Calculated properties

Task: estimate the TM result for PdIn2 (I4/mcm).
Answer: formation energy -0.43 eV/atom

Q: What does PBEsol give for CsLaS2O8 (P-3m1)?
A: The formation energy is -2.17 eV/atom.

Q: What does BEEF-vdW give for Cd3ZnSTe3 (P3m1)?
A: The formation energy is -0.48 eV/atom.

Task: estimate the PBEsol result for LuCN2F (Cmcm).
Answer: formation energy -1.67 eV/atom

Task: estimate the r²SCAN result for β-Ta2H (C222).
Answer: formation energy -0.18 eV/atom
Experimentally, Ta2H (phase not stated) has a formation enthalpy of -32.6 kJ/mol (single crystal, 298 K).

Task: estimate the vdW-DF2 result for As2S2Te (R3m).
Answer: formation energy -0.09 eV/atom

Q: What does PBEsol give for CsGeO6I (P312)?
A: The formation energy is -1.18 eV/atom.

Q: What does PET-OMat-S (machine-learned potential) give for Cs5AuBr4 (I4/mmm)?
A: The formation energy is -1.60 eV/atom.

Task: estimate the PBEsol result for In3Ga2N5 (Imm2).
Answer: formation energy -0.19 eV/atom

Task: estimate the PET-MAD-S 1.6 (machine-learned potential) result for ScAgSSe (R3m).
Answer: formation energy -1.38 eV/atom

Q: What does r²SCAN give for LaAu4Sb (F-43m)?
A: The formation energy is -0.49 eV/atom.

Task: estimate the PET-OMat-S (machine-learned potential) result for Mg2CoZn2In (C2/m).
Answer: formation energy -0.06 eV/atom

Task: estimate the AM05 result for Cr2Pt (Fd-3m).
Answer: formation energy -0.06 eV/atom

Q: What does SCAN+rVV10 give for Ge5S4Te (I-4m2) (remark: doubtful: it includes the strain energy of another functional's geometry)?
A: The formation energy is 0.03 eV/atom.

Task: estimate the rVV10 result for As2Se3 (arsenic selenide) (Pnma).
Answer: formation energy -0.09 eV/atom
Experimentally, As2Se3 (monoclinic, P21/c) has a formation enthalpy of -102.5 kJ/mol (298.15 K).

Q: What does r²SCAN+SOC give for Sc2GaP (R-3m)?
A: The formation energy is -1.08 eV/atom.

Q: What does r²SCAN+rVV10 give for V3Se2 (I4/mmm)?
A: The formation energy is -0.62 eV/atom.

Q: What does optPBE-vdW give for Zr4PdAg (Cmmm)?
A: The formation energy is -0.30 eV/atom.

Task: estimate the LDA result for ScGaAl2N4 (Pm) (remark: doubtful: it includes the strain energy of another functional's geometry).
Answer: formation energy -1.46 eV/atom

Task: estimate the PBEsol result for NaLi2MoF6 (R-3).
Answer: formation energy -2.61 eV/atom

Q: What does PBEsol give for LiCa2BiO (P4/mmm)?
A: The formation energy is -1.69 eV/atom.

Q: What does PET-OMat-S (machine-learned potential) give for CaRuCu2 (R3m)?
A: The formation energy is 0.20 eV/atom.

Task: estimate the PBEsol result for CaZrBi2 (R-3m).
Answer: formation energy -0.60 eV/atom

Q: What does PBEsol give for HgZnCd2SSe3 (Cm)?
A: The formation energy is -0.51 eV/atom.

Q: What does LDA give for VTl2F4 (I4/mmm) (remark: doubtful: it includes the strain energy of another functional's geometry)?
A: The formation energy is -2.14 eV/atom.

Q: What does r²SCAN give for SrGaAlTe4 (P4/nbm)?
A: The formation energy is -0.95 eV/atom.

Q: What does PBEsol give for Zn2Hg4Se5Te (P3m1)?
A: The formation energy is -0.29 eV/atom.

Q: What does optPBE-vdW give for AlTe (aluminum monotelluride) (Fmm2)?
A: The formation energy is -0.45 eV/atom.

Task: estimate the r²SCAN result for Hg3CdS2Se2 (Cmm2).
Answer: formation energy -0.37 eV/atom

Q: What does HSE06 give for TaNb2W2Ru (Cmmm)?
A: The formation energy is -0.09 eV/atom.

Task: estimate the SevenNet-l3i5 (machine-learned potential) result for ScZnGaAl (Pmmm).
Answer: formation energy -0.48 eV/atom

Task: estimate the mBEEF result for Rb2Na2ThO4 (C2/m) (remark: doubtful: it includes the strain energy of another functional's geometry).
Answer: formation energy -2.33 eV/atom